Computed values

r²SCAN-D4//ωB97X-D3(BJ) predicts that gaseous Co(CH3NC(CH3)NCH2)(Me-amd) (Me-amd: N,N'-dimethylacetamidinate) (remark: spin-contaminated) has an energy of the quintet relative to the triplet of 30.5 kJ/mol and a ΔEST (singlet minus triplet) of 11.6 kJ/mol.